First-principles data

Q: What does HSE06-D3(BJ)//r2SCAN+rVV10 give for the reaction O-BCl2* + H2O2 → O-BCl(OOH)* + HCl (co-reactant's ligand exchange; following O-H* + BCl3 → O-BCl2* + HCl; the grafted B is bonded to one O of the surface) on α-cristobalite SiO2(101) with 4.9 single silanols per nm² (1.63 nm² cell) (remark: not checked against measurements)?
A: The adsorption energy E_ads of the reactant (negative = exothermic) is -0.79 eV, the E_rxn (non-interacting reactants to non-interacting products) is -0.37 eV, the ΔE_rxn (separated reactants → separated products, best site found) is -0.66 eV, the relative energy of the adsorbed product state before desorption (separated reactants = 0) is -0.87 eV and the ΔE_des (gaseous product) is 0.49 eV.

Q: What does DFT-HSE06 give for Ga on Si's site near the interface of SiO2 on the polar faces of GaN (1.3 Å into the amorphous SiO2 from interface 2, the N face, (000-1), of GaN against SiO2, at a site bonded to 1 N + 3 O) (remark: one site in one model)?
A: The net spin polarization N↑ − N↓ in charge state 0 is 1 Bohr magnetons, the shortest interatomic distance from the Ga atom to a bonded neighbour, O, charge state 0 is 1.842 Å, the net atomic charge on the Ga atom from IAO population analysis, charge state 0 is 1.13 e and the largest atomic Hirshfeld spin population, on O, charge state 0 is 0.78 Bohr magnetons.